Relaxed structures from a DFT study of randomly placed Ru atoms on Ti sites in TiSi2 (Fddd); 6.2 per 100 lattice sites, or 19% of the Ti sites

They can include metastable forms, forms that only their symmetry keeps from distorting, and reference structures, such as a clean host or a free molecule. Many lattices were held, and may come from another functional. Learned potentials proposed many of the starting structures, and made any amorphous part.

A periodic cell (13 Ru, 140 Si and 57 Ti atoms), relaxed in PBEsol with the lattice free:
210
Lattice="-4.6758 -12.2197 4.2596 4.683 4.0672 12.7695 -11.695 8.1446 4.2485" pbc="T T T"
Si -1.166 -0.674 2.12
Si -3.496 0.76 2.133
Si -1.177 -3.351 2.158
Ru -3.528 -1.99 2.152
Ti -4.633 -8.147 4.248
Si -2.336 -6.834 4.234
Si -4.676 -2.793 4.235
Si -7.032 -1.297 4.232
Si -2.353 -1.291 4.248
Si -7.03 1.312 4.245
Si -9.371 2.771 4.246
Si -9.359 5.409 4.248
Si -4.674 -10.897 4.27
Si -4.673 -5.38 4.262
Ti -6.992 -4.078 4.265
Ti -2.349 -4.118 4.279
Ti -4.706 -0.022 4.264
Ti -0.018 -0.014 4.286
Si -2.354 1.273 4.278
Si -4.652 2.78 4.271
Ti -6.996 4.058 4.262
Ti -10.511 -1.999 6.345
Ti -5.824 -10.164 6.422
Si -8.172 -8.868 6.39
Si -3.467 -8.883 6.414
Si -10.508 -7.42 6.374
Si -5.815 -7.429 6.361
Ti -8.146 -6.115 6.39
Ti -3.47 -6.127 6.351
Si -10.487 -4.813 6.388
Si -5.819 -4.796 6.405
Si -1.16 -4.829 6.393
Si -3.547 -3.356 6.404
Si -8.181 -3.317 6.384
Ti -1.203 -2.069 6.397
Ti -5.86 -2.038 6.366
Si -8.186 -0.757 6.402
Si -3.536 -0.785 6.386
Si -12.864 -0.72 6.372
Si -10.543 0.734 6.406
Si -5.904 0.71 6.363
Si -1.171 0.691 6.405
Ti -8.205 2.034 6.384
Ru -3.517 2.041 6.422
Ti 1.18 2.015 6.404
Ti -12.883 2.086 6.377
Si -1.137 3.334 6.355
Si -10.537 3.366 6.369
Si -5.872 3.351 6.4
Si -8.192 4.788 6.378
Si -3.513 4.806 6.381
Ti -10.538 6.105 6.391
Ti -5.84 6.081 6.4
Ru -0.055 4.062 8.437
Si -4.659 -9.506 8.531
Ti -6.985 -8.124 8.517
Ru -2.313 -8.102 8.539
Si -9.339 -6.889 8.511
Si -4.663 -6.822 8.497
Si -11.688 -5.427 8.522
Si -7.021 -5.434 8.515
Si -2.303 -5.429 8.505
Ti -14.026 -4.053 8.496
Ru -9.341 -4.053 8.5
Si -11.705 -2.753 8.485
Si -2.337 -2.756 8.532
Si -6.986 -2.717 8.506
Si -9.377 -1.384 8.508
Si -14.033 -1.325 8.529
Si -4.669 -1.275 8.496
Si -0.008 -1.344 8.511
Ru -11.673 -0.021 8.509
Ru -6.951 0.021 8.489
Ti -2.367 -0.014 8.515
Si -4.666 1.311 8.529
Si -0.034 1.31 8.516
Si -9.344 1.359 8.511
Si -11.69 2.749 8.51
Si 2.355 2.723 8.505
Si -7.013 2.785 8.521
Si -2.369 2.762 8.531
Ti -9.353 4.044 8.499
Ti -4.689 4.094 8.525
Si -11.701 5.408 8.524
Si -7.033 5.369 8.539
Si -2.358 5.391 8.503
Si -9.346 6.834 8.524
Ru -4.677 -4.135 8.564
Si -3.481 -7.389 10.641
Ti -5.826 -6.12 10.628
Ti -1.171 -6.086 10.642
Si -3.495 -4.854 10.64
Si -12.858 -4.796 10.633
Si -8.189 -4.794 10.618
Si -15.193 -3.348 10.649
Si -10.504 -3.34 10.612
Si -5.848 -3.34 10.617
Ti -12.834 -2.091 10.625
Ti -8.175 -2.038 10.622
Ti -3.531 -1.998 10.624
Ti 1.15 -2.026 10.64
Si -10.51 -0.744 10.618
Si -5.863 -0.744 10.626
Si -1.179 -0.715 10.636
Si -12.861 0.729 10.629
Si -8.172 0.717 10.624
Si -3.514 0.722 10.649
Ti -10.513 2.013 10.637
Si -8.175 3.315 10.647
Si 1.144 3.346 10.609
Si -10.538 4.75 10.629
Si -1.136 4.801 10.622
Ru -8.205 6.077 10.64
Ti -3.498 6.085 10.632
Si -5.848 7.442 10.613
Si -8.192 8.914 10.63
Si -1.168 -3.359 10.66
Si 1.152 0.751 10.655
Ti -5.838 2.049 10.657
Ti -1.185 2.029 10.655
Si -3.51 3.351 10.656
Si -5.838 4.757 10.67
Si -10.539 7.423 10.652
Ti -11.688 -4.054 12.746
Ru -2.322 -4.106 12.741
Si -4.672 -2.75 12.743
Si -11.68 -1.327 12.745
Ti -4.661 -0.034 12.748
Ti 2.339 4.089 12.737
Si -7.045 6.834 12.748
Ti -4.708 8.132 12.748
Si -2.327 -6.777 12.771
Si -9.359 -5.4 12.77
Si -4.692 -5.392 12.777
Si 0.024 -5.436 12.771
Ti -6.994 -4.086 12.752
Si -14.016 -2.808 12.775
Si -9.344 -2.769 12.758
Si 0.012 -2.702 12.762
Si -7.01 -1.337 12.767
Si -2.341 -1.283 12.756
Ti -9.362 -0.011 12.766
Ti -0.024 0.003 12.773
Si -11.66 1.307 12.774
Si -7.003 1.305 12.763
Si -2.341 1.301 12.793
Si 2.306 1.322 12.802
Si -9.346 2.761 12.772
Si -4.669 2.753 12.804
Si 0.001 2.789 12.782
Ti -7.011 4.019 12.797
Ti -11.688 4.065 12.764
Ti -2.313 4.069 12.763
Si -9.351 5.34 12.761
Si -4.683 5.39 12.773
Si 0.013 5.37 12.768
Si -2.328 6.821 12.768
Ti -9.377 8.171 12.763
Si -7.035 9.387 12.762
Si -1.151 -7.387 14.89
Ti -3.479 -6.124 14.896
Si -5.831 -4.808 14.907
Si -1.149 -4.814 14.888
Si -8.18 -3.375 14.886
Si -3.467 -3.351 14.871
Si 1.192 -3.349 14.865
Ti -5.807 -2.071 14.879
Ti -10.558 -2.043 14.877
Ti -1.137 -2.035 14.884
Si -3.48 -0.809 14.895
Si 1.176 -0.756 14.896
Si -12.856 -0.735 14.891
Si -8.184 -0.732 14.889
Si -10.531 0.73 14.915
Si -5.841 0.673 14.87
Si -1.182 0.686 14.898
Ti -8.193 1.999 14.896
Ru -3.482 2.054 14.891
Si -10.516 3.332 14.905
Si -5.854 3.388 14.916
Si -1.166 3.403 14.895
Si -8.206 4.829 14.914
Si -3.515 4.818 14.896
Ti -5.88 6.089 14.903
Ti -1.154 6.103 14.904
Si -8.204 7.403 14.889
Si -3.514 7.447 14.891
Si -5.862 8.882 14.899
Ti -8.224 10.199 14.894
Si -2.298 -5.389 17.032
Ti -4.64 -4.086 17.018
Si -7.004 -2.754 17.016
Si -2.304 -2.769 17.018
Si -9.341 -1.362 16.997
Si -4.646 -1.31 17.026
Ru -11.722 0.033 17.026
Ti -6.987 0.016 17.011
Si -9.328 1.331 17.03
Si -4.643 1.269 16.994
Si -6.986 2.726 17.002
Ru -9.371 4.017 17.015
Si -7.019 5.423 17.042
Si -9.377 6.911 17.014
Ti -7.054 8.17 17.038
Si -7.024 10.907 17.019
Ti -4.676 4.08 17.057
Ti -8.175 -1.999 19.145
Si -10.543 -0.736 19.126
Si -8.167 0.724 19.142
Ti -10.502 2.059 19.168

A periodic cell (13 Ru, 140 Si and 57 Ti atoms), relaxed in PBEsol with the lattice free:
210
Lattice="-11.6958 -4.061 -0.004 2.3516 -12.2104 8.5121 -2.3434 8.1463 12.7747" pbc="T T T"
Ti -10.538 -6.106 2.143
Si -8.207 -4.819 2.098
Si -5.856 -3.373 2.117
Si -10.511 -3.303 2.111
Si -1.179 -3.33 2.11
Ti -8.189 -2.007 2.133
Ti -3.504 -2.022 2.129
Si -5.86 -0.687 2.139
Si -1.167 -0.731 2.15
Si -2.357 -6.79 4.229
Si -4.677 -5.386 4.246
Ti -2.323 -4.077 4.249
Ti -7.037 -4.039 4.242
Ti -9.359 -8.141 4.279
Ti -4.688 -8.105 4.255
Si -7.026 -6.844 4.277
Si -9.348 -5.36 4.271
Si -0.002 -5.335 4.271
Ti -11.664 -4.059 4.256
Si -9.348 -2.847 4.26
Si -0.02 -2.766 4.264
Si -4.669 -2.731 4.252
Si -11.7 -1.306 4.262
Si -7.009 -1.311 4.257
Si -2.338 -1.306 4.295
Ti -4.671 -0.017 4.288
Si -2.33 1.31 4.265
Si -8.181 -11.513 6.347
Ru -5.84 -10.118 6.34
Ti -1.176 -10.192 6.407
Ti -10.484 -10.146 6.403
Si 1.161 -8.871 6.361
Si -8.18 -8.804 6.429
Si -3.487 -8.83 6.353
Si -10.546 -7.42 6.355
Si -5.855 -7.445 6.417
Si -1.146 -7.38 6.359
Ru -8.244 -6.165 6.38
Ti -3.499 -6.122 6.397
Si -5.838 -4.753 6.358
Si -1.159 -4.838 6.394
Si -10.521 -4.736 6.39
Si -3.498 -3.373 6.358
Si -8.187 -3.269 6.394
Ti -10.524 -2.026 6.391
Ti -5.848 -2.021 6.38
Ru -1.134 -1.985 6.366
Si -8.195 -0.725 6.376
Si -3.512 -0.666 6.423
Si -10.498 0.73 6.41
Si -5.844 0.722 6.407
Si -1.158 0.734 6.4
Ti -3.5 2.049 6.379
Si -1.166 3.37 6.382
Si -9.358 -14.944 8.496
Si -7.014 -13.459 8.488
Si -2.337 -13.534 8.522
Ti -9.316 -12.181 8.481
Ti -4.703 -12.232 8.519
Ti -0.011 -12.176 8.536
Si -6.99 -10.912 8.474
Si -9.326 -9.496 8.508
Si -4.664 -9.469 8.465
Si 0.014 -9.467 8.506
Ti -2.361 -8.156 8.487
Si 0.008 -6.882 8.484
Si -9.354 -6.775 8.504
Si -4.683 -6.827 8.522
Si -11.663 -5.375 8.523
Si -7.02 -5.359 8.481
Si -2.338 -5.419 8.519
Ti -9.371 -4.064 8.507
Ti -4.66 -4.072 8.48
Ru 0.085 -4.038 8.451
Si -11.682 -2.766 8.539
Si -7.015 -2.744 8.519
Si -2.308 -2.731 8.465
Si -9.359 -1.321 8.531
Si -4.659 -1.331 8.532
Ti -11.71 0.003 8.529
Ti -7.017 0.01 8.522
Ti -2.279 0.009 8.545
Si -9.356 1.339 8.527
Si -4.661 1.344 8.519
Si -7.017 2.744 8.515
Si -2.335 2.784 8.512
Ti -4.65 4.088 8.493
Si -2.351 -10.901 8.564
Ru -7.014 -8.142 8.609
Si -8.169 -12.969 10.638
Si -5.905 -11.44 10.615
Ru -3.624 -10.169 10.644
Ti 1.207 -10.174 10.645
Ti -8.19 -10.127 10.626
Si -10.52 -8.872 10.6
Si -1.146 -8.824 10.607
Si -3.508 -7.409 10.646
Si 1.194 -7.406 10.621
Ru -10.422 -6.157 10.619
Ti -5.847 -6.104 10.647
Ti -1.138 -6.127 10.631
Si -8.166 -4.795 10.61
Si -1.13 -3.383 10.59
Si -5.816 -3.35 10.646
Ti -3.419 -2.04 10.634
Si -10.532 -0.726 10.648
Si -12.867 0.741 10.645
Si -3.501 0.699 10.639
Ti -10.563 2.022 10.627
Ti -5.843 2.036 10.639
Ti -1.172 2.059 10.636
Si -3.505 3.345 10.637
Si -8.21 3.37 10.633
Si -5.873 4.754 10.614
Si -1.12 -11.544 10.681
Si -5.863 -8.88 10.662
Si -8.144 -7.401 10.664
Si -3.491 -4.761 10.653
Si -10.526 -3.326 10.674
Ti -8.207 -2.061 10.66
Si -5.836 -0.702 10.654
Si -1.125 -0.71 10.678
Si -8.19 0.695 10.653
Ru -3.465 6.116 10.686
Si -9.38 -10.883 12.739
Si -2.332 -9.44 12.743
Ti 0.006 -8.158 12.726
Ti -9.339 -8.148 12.747
Si -9.357 -5.385 12.732
Si 0.049 -2.807 12.733
Si -9.347 2.712 12.743
Si -4.7 5.372 12.748
Ru -7.015 -12.117 12.759
Si -4.638 -10.882 12.809
Si -7.029 -9.453 12.786
Ti -4.685 -8.121 12.778
Si -7.006 -6.781 12.794
Si -2.329 -6.814 12.758
Si -4.668 -5.381 12.79
Si 0.036 -5.337 12.763
Ti -7.036 -4.078 12.753
Ti -2.262 -4.054 12.761
Ru -11.728 -3.989 12.814
Si -9.357 -2.714 12.798
Si -4.661 -2.738 12.766
Si -11.706 -1.307 12.788
Si -7.002 -1.319 12.769
Si -2.316 -1.318 12.795
Ti -9.379 0.008 12.775
Ti -4.653 0.013 12.782
Si -11.72 1.332 12.781
Si -7.023 1.331 12.772
Si -2.353 1.352 12.768
Si -4.686 2.774 12.77
Ru -11.767 4.039 12.768
Ti -7.028 4.098 12.751
Ti -2.341 4.071 12.783
Si -9.368 5.413 12.786
Si -2.378 6.838 12.803
Ru -10.469 -10.215 14.838
Ti -5.849 -10.147 14.911
Si -8.178 -8.835 14.888
Si -3.509 -8.845 14.896
Si -10.524 -7.353 14.87
Si -5.845 -7.414 14.92
Si -1.161 -7.439 14.872
Ti -8.222 -6.081 14.888
Ti -3.478 -6.111 14.905
Si -10.552 -4.786 14.855
Si -5.839 -4.762 14.901
Si -1.167 -4.784 14.91
Si -8.186 -3.35 14.906
Si -3.495 -3.341 14.903
Ti -1.147 -2.067 14.889
Ti -10.542 -2.021 14.939
Ti -5.826 -2.004 14.918
Si -12.869 -0.722 14.912
Si -8.19 -0.693 14.904
Si -3.491 -0.718 14.927
Si -5.848 0.717 14.885
Si -10.546 0.761 14.912
Si -1.175 0.771 14.914
Ti -8.217 2.066 14.902
Ti -3.489 2.055 14.892
Si -5.85 3.388 14.881
Si -9.388 -9.434 16.992
Ti -7.049 -8.159 17.024
Si -9.361 -6.846 17.015
Si -4.677 -6.784 17.024
Si 0.021 -6.837 17.013
Si -11.698 -5.392 16.997
Si -7.027 -5.362 17.026
Ti -9.374 -4.068 17.007
Ti 0.005 -4.035 17.027
Si -2.331 -2.777 17.04
Si -11.682 -2.699 17.039
Si -4.686 -1.347 17.044
Ru -2.334 0.019 17.034
Si -2.304 -5.382 17.066
Ti -4.671 -4.054 17.064
Si -7.025 -2.763 17.051
Si -9.354 -1.248 17.051
Si -10.491 -8.867 19.126
Ti -10.542 -6.075 19.127
Si -8.191 -4.847 19.139
Si -8.21 -7.405 19.172
Ti -5.86 -6.11 19.171
Si -3.524 -4.765 19.189
Si -5.849 -3.372 19.187
Si -1.174 -3.345 19.159

A periodic cell (13 Ru, 140 Si and 57 Ti atoms), relaxed in PBEsol with the lattice free:
210
Lattice="-11.7058 0.0014 -4.2489 -2.3527 -12.231 8.5337 -2.3464 8.1236 12.7585" pbc="T T T"
Ru -10.538 -2.078 -2.123
Si -8.182 -0.688 -2.137
Si -10.522 0.735 -2.125
Si -11.707 -5.337 0.036
Ti -9.382 -4.055 0.02
Si -11.71 -2.797 0.02
Si -7.021 -2.72 0.009
Si -9.381 -1.299 -0.022
Si -4.666 -1.31 0.014
Ti -11.698 0.034 0.014
Ti -7.015 0.005 -0.021
Ti -2.309 -0.049 0.02
Si -9.362 1.324 -0.005
Si -12.892 -7.452 2.118
Ru -10.535 -6.085 2.142
Si -8.177 -4.775 2.126
Si -5.851 -3.364 2.136
Ti -8.22 -2.055 2.127
Ti -3.487 -2.049 2.137
Si -10.538 -0.699 2.121
Si -5.847 -0.704 2.132
Si -8.197 0.702 2.126
Si -3.499 0.72 2.135
Si -12.874 0.779 2.146
Ti -10.549 2.034 2.127
Ti -5.849 2.047 2.128
Si -12.86 3.341 2.145
Si -12.888 -4.784 2.164
Si -10.529 -3.371 2.151
Ru -12.879 -2.073 2.162
Si -1.166 -0.71 2.157
Ti -7.059 -4.077 4.247
Si -7.026 -1.322 4.248
Si -9.37 2.745 4.249
Ru -11.631 4.133 4.202
Si -11.707 -9.463 4.268
Ti -9.372 -8.186 4.3
Si -11.689 -6.871 4.254
Si -7.042 -6.85 4.307
Si -9.387 -5.37 4.263
Si -4.701 -5.404 4.263
Ti -11.698 -4.066 4.288
Ti -2.311 -4.088 4.261
Si -9.376 -2.766 4.272
Si -4.683 -2.737 4.254
Si -11.74 -1.288 4.256
Si -2.314 -1.312 4.29
Ti -9.419 0.007 4.262
Ti -4.656 -0.019 4.28
Si -11.724 1.251 4.291
Si -7.019 1.309 4.27
Si -2.323 1.309 4.258
Si -4.668 2.747 4.271
Ti -7.029 4.048 4.289
Si -8.196 -11.526 6.394
Ti -10.535 -10.176 6.403
Ru -5.871 -10.154 6.416
Si -12.883 -8.887 6.392
Si -8.213 -8.851 6.43
Si -3.506 -8.85 6.377
Si -10.554 -7.46 6.406
Si -5.862 -7.461 6.433
Ru -12.835 -6.12 6.361
Ru -8.26 -6.128 6.395
Ti -3.521 -6.125 6.396
Si -10.549 -4.787 6.386
Si -5.856 -4.763 6.372
Si -12.905 -3.364 6.397
Si -3.543 -3.388 6.378
Si -8.212 -3.344 6.398
Ti -10.565 -2.078 6.398
Ti -5.865 -2.041 6.396
Si -12.905 -0.783 6.401
Si -8.211 -0.73 6.372
Si -3.514 -0.705 6.403
Si -10.542 0.656 6.409
Si -5.851 0.725 6.39
Ru -12.975 2.037 6.399
Ti -3.48 2.026 6.411
Ti -8.211 2.053 6.392
Si -5.832 3.315 6.417
Si -10.563 3.355 6.37
Si -12.867 4.779 6.352
Si -8.204 4.784 6.395
Si -7.015 -10.934 8.527
Si -2.338 -10.927 8.518
Si -14.042 -9.451 8.521
Si -9.37 -9.463 8.543
Si -4.693 -9.471 8.52
Ti -11.701 -8.175 8.528
Ti -2.334 -8.171 8.48
Si -14.027 -6.859 8.491
Si -9.408 -6.843 8.549
Si -4.692 -6.828 8.528
Si -11.71 -5.404 8.518
Si -7.066 -5.385 8.492
Si -2.329 -5.382 8.535
Ti -9.412 -4.104 8.509
Ti -4.701 -4.092 8.521
Si -11.725 -2.812 8.53
Si -7.064 -2.794 8.539
Si -2.337 -2.809 8.515
Si -4.688 -1.354 8.509
Si -14.065 -1.336 8.534
Si -9.357 -1.337 8.524
Ti -11.703 -0.062 8.538
Ti -7.033 -0.032 8.509
Ti -2.376 0.018 8.538
Si -14.064 1.273 8.503
Si -9.377 1.294 8.518
Si -4.701 1.311 8.545
Si -7.036 2.7 8.549
Si -2.312 2.726 8.514
Si -11.745 2.764 8.498
Ti -14.072 4.021 8.483
Ti -9.385 4.026 8.523
Ru -4.579 4.051 8.466
Si -11.733 5.302 8.518
Si -7.018 5.391 8.488
Si -2.345 5.427 8.488
Si -14.033 6.81 8.54
Si -9.37 6.779 8.515
Ti -7.062 -8.124 8.577
Ti -14.032 -4.1 8.559
Ti -3.504 -10.206 10.647
Si -3.528 -7.48 10.626
Si -12.913 -7.436 10.624
Ti -5.879 -6.132 10.647
Si -8.226 -4.781 10.626
Si -10.6 -3.392 10.645
Ti -3.534 -2.062 10.644
Ti -12.876 -2.04 10.65
Si -5.87 -0.733 10.631
Si -12.884 0.707 10.644
Si -8.227 0.669 10.632
Ti -10.556 2.012 10.646
Si -3.568 3.367 10.638
Si -10.529 4.744 10.645
Si -5.836 4.781 10.602
Ti -8.17 6.064 10.627
Ti -3.491 6.071 10.628
Si -5.839 7.35 10.636
Si -10.555 -8.882 10.675
Si -5.853 -8.908 10.669
Si -8.204 -7.487 10.699
Ru -10.607 -6.174 10.683
Si -12.891 -4.845 10.685
Si -3.534 -4.788 10.664
Si -5.848 -3.407 10.666
Ru -8.282 -2.111 10.686
Si -10.562 -0.747 10.662
Si -3.537 0.652 10.655
Ru -5.864 1.996 10.681
Si -12.897 3.279 10.65
Si -8.205 3.356 10.658
Ti -4.657 -8.139 12.774
Si -11.677 -6.862 12.811
Si -7.039 -6.846 12.794
Si -14.048 -5.426 12.804
Si -9.373 -5.407 12.75
Si -4.68 -5.426 12.778
Ru -11.684 -4.076 12.79
Ti -7.075 -4.126 12.768
Si -9.372 -2.775 12.808
Si -4.709 -2.761 12.783
Si -14.068 -2.744 12.755
Si -11.714 -1.291 12.79
Si -7.04 -1.297 12.751
Ti -14.046 -0.035 12.767
Ti -9.382 0.008 12.78
Ti -4.705 -0.045 12.757
Si -11.732 1.289 12.801
Si -7.039 1.264 12.759
Si -9.371 2.71 12.771
Si -4.694 2.733 12.762
Ti -7.013 4.059 12.765
Si -4.681 5.342 12.752
Si -5.838 -7.436 14.908
Ti -12.898 -6.115 14.933
Ti -8.237 -6.102 14.888
Ti -3.496 -6.107 14.92
Si -15.227 -4.83 14.923
Si -10.562 -4.835 14.893
Si -5.877 -4.818 14.902
Si -12.862 -3.36 14.886
Si -8.21 -3.358 14.912
Si -3.53 -3.394 14.904
Ti -15.215 -2.075 14.893
Ti -5.889 -2.058 14.902
Ti -10.544 -2.042 14.932
Si -12.878 -0.777 14.91
Si -8.213 -0.752 14.907
Si -3.532 -0.719 14.89
Si -10.54 0.68 14.937
Si -5.873 0.697 14.887
Ti -8.223 2.013 14.903
Ti -3.512 2.014 14.899
Si -5.876 3.325 14.902
Si -3.527 4.736 14.886
Si -7.037 -5.351 17.039
Ti -14.045 -4.117 17.019
Ti -9.369 -4.113 17.026
Ti -4.697 -4.088 17.041
Si -11.707 -2.777 17.04
Si -4.706 -1.36 17.02
Ti -7.059 0.004 17.041
Si -4.69 1.313 17.01
Si -7.044 -2.794 17.068
Si -9.373 -1.308 17.067
Si -5.857 -3.426 19.179
